Compound	Symmetry	Functional	m<sub>e</sub>*[010] [mₑ]	Electron effective mass along [001] [mₑ]	Effective mass of electrons normal to the (100) plane [mₑ]
SmDyBr<sub>3</sub>	C2/m, no. 12	r²SCAN+rVV10	0.95	1.6	28